Calculated properties

DFT-PBEsol predicts that CdZnGeO₄ (Pmma) (remark: doubtful) has a directionally averaged hole effective mass (harmonic mean) of 3.032 m_e. vdW-DF2 gives AlInN2 (Cm) (+1.5% biaxial strain in the (001) plane, other dimensions held) a directionally averaged hole effective mass (harmonic mean) of 0.423 m_e. SCAN predicts that TaNb2AsO10 (Pm) (-3% uniaxial strain along [010]) has a directionally averaged hole effective mass (harmonic mean) of 1.787 m_e. DFT-PBE predicts that Pb₂BiTaO₆ (Pmm2) has a directionally averaged hole effective mass (harmonic mean) of 1.296 m_e. DFT (LDA) predicts that AlN (Pa-3) has a directionally averaged hole effective mass (harmonic mean) of 0.773 m_e. DFT-PBEsol predicts that MgZr₂O₅ (Cmcm) ((001) in-plane biaxial strain of +1.5%, no out-of-plane cell relaxation) (remark: doubtful) has a directionally averaged hole effective mass (harmonic mean) of 1.087 m_e. DFT-r2SCAN gives K₂SnBrClI₄ (I4mm) (remark: doubtful) a directionally averaged hole effective mass (harmonic mean) of 0.860 m_e. As measured, unstrained TiO2 (anatase, I41/amd) has a hole mass of 0.8 m_e (298 K). DFT-PBE gives rutile TiO2 (P42/mnm) (-3% biaxial strain in the (001) plane) a directionally averaged hole effective mass (harmonic mean) of 1.821 m_e, an elastic strain energy of 21.25 meV per atom and an average in-plane stress (tensile positive) of -11.02 GPa. DFT-PBEsol predicts that Ba₂CaTi₃O₉ (P4/mmm) (remark: doubtful) has a directionally averaged hole effective mass (harmonic mean) of 1.259 m_e. LDA (VWN) predicts that MgTiO₃ (R3m) has a directionally averaged hole effective mass (harmonic mean) of 1.466 m_e. DFT-PBEsol gives YSc₂InN₄ (P2/m) a directionally averaged hole effective mass (harmonic mean) of 0.395 m_e. DFT-PBE predicts that monoclinic ZrO2 (P21/c) (-1.5% biaxial strain in the (001) plane) (remark: doubtful) has a directionally averaged hole effective mass (harmonic mean) of 3.073 m_e. Measurements on unstrained GaN (wurtzite, P63mc) find a hole mass of 0.8 m_e (approximate). DFT-r2SCAN gives hexagonal GaN ((0001) in-plane biaxial strain of +1%) a directionally averaged hole effective mass (harmonic mean) of 0.427 m_e, an elastic strain energy of 3.124 meV per atom and an average in-plane stress (tensile positive) of 4.333 GPa. DFT (LDA) gives MgCd₃Zn₂S₆ (P3m1) a directionally averaged hole effective mass (harmonic mean) of 0.409 m_e. LAK predicts that ordered LiTa₀.₅Nb₀.₅O₃ (R-3) ((0001) in-plane biaxial strain of +2%) (remark: doubtful) has a directionally averaged hole effective mass (harmonic mean) of 1.814 m_e. GLLB-SC predicts that pyrite-type RuS₂ (Pa-3) (external pressure of 6 GPa) (remark: doubtful) has a directionally averaged hole effective mass (harmonic mean) of 1.100 m_e. DFT-PBEsol gives FeMg3S8 (R-3) (remark: doubtful: the gap is so narrow that the bands may be inverted) a directionally averaged hole effective mass (harmonic mean) of 1.485 m_e. DFT-r2SCAN gives PbSb₂O₆ (R-3m) (remark: doubtful) a directionally averaged hole effective mass (harmonic mean) of 5.132 m_e. PBE+D3 predicts that Al8Te3Se3S2 (Pm) has a directionally averaged hole effective mass (harmonic mean) of 0.328 m_e. DFT-PBE predicts that ordered Sc₀.₈Al₀.₂N (C2/m) (remark: doubtful: the gap is so narrow that the bands may be inverted) has a directionally averaged hole effective mass (harmonic mean) of 0.387 m_e. rVV10 predicts that GaB₂N₂P (Amm2) (at the lattice parameters of AlB₂N₂P) (remark: doubtful) has a directionally averaged hole effective mass (harmonic mean) of 0.803 m_e. DFT-PBE gives GeSi3O8 (C2/m) (+2% uniaxial strain along [001], other dimensions held) a directionally averaged hole effective mass (harmonic mean) of 1.329 m_e. DFT (LDA) predicts that LaYAl₂O₆ (R32) (remark: doubtful) has a directionally averaged hole effective mass (harmonic mean) of 0.991 m_e. DFT-r2SCAN predicts that Au₂O₃ (Fdd2) has a directionally averaged hole effective mass (harmonic mean) of 2.109 m_e. DFT-r2SCAN predicts that LiAlSe2 (Pna21) has a directionally averaged hole effective mass (harmonic mean) of 0.759 m_e. GLLB-SC gives ordered InSe₀.₅S₀.₅ (Pmn2₁) a directionally averaged hole effective mass (harmonic mean) of 0.779 m_e. LAK gives ordered Ge₀.₆₂₅Si₀.₃₇₅ (R3m) (ε_[0001] = +1.5%, uniaxial) a directionally averaged hole effective mass (harmonic mean) of 0.136 m_e. DFT (LDA) predicts that ordered Cd₀.₂₅Mg₀.₅Zn₀.₂₅S₀.₇₅Se₀.₂₅ (Cm) ((001) in-plane biaxial strain of -2.4%) has a directionally averaged hole effective mass (harmonic mean) of 0.420 m_e, an elastic strain energy of 5.379 meV per atom and an average in-plane stress (tensile positive) of -1.588 GPa. DFT-r2SCAN predicts that CdZnSSe (P3m1) (+1.5% biaxial strain in the (0001) plane) has a directionally averaged hole effective mass (harmonic mean) of 0.389 m_e, an elastic strain energy of 3.178 meV per atom and an average in-plane stress (tensile positive) of 1.514 GPa. DFT-PBE predicts that Li₈TiGeO₈ (Amm2) (at the lattice parameters of Li₈SiGeO₈) (remark: doubtful) has a directionally averaged hole effective mass (harmonic mean) of 2.318 m_e. DFT-r2SCAN gives In₂O₃ (Fdd2) a directionally averaged hole effective mass (harmonic mean) of 1.151 m_e. DFT-PBE gives CaCeZr₂O₇ (Imma) a directionally averaged hole effective mass (harmonic mean) of 1.537 m_e.